r²SCAN run on Cr2InCl6 [P-31m] finished: a-axis lattice constant = 6.293 Å, unit-cell parameter c = 7.019 Å, density = 2.977 g cm⁻³, average distance from each atom to its closest neighbor = 2.504 Å, shortest interatomic distance d_min = 2.423 Å
r²SCAN run on Be8Se7O [P3m1] finished: theoretical energy band gap = 2.53 eV
PET-OMat-S (machine-learned potential) run on ZrTaV4 [F-43m], neutral V vacancy, 24-atom cell, from the pure elements finished: formation energy = 2.29 eV
HSE run on FrTl2Cl3 [I4/mmm], neutral missing Fr atom, 30-atom cell, from the pure elements (remark: doubtful: it includes the strain energy of another functional's geometry) finished: formation energy = 4.88 eV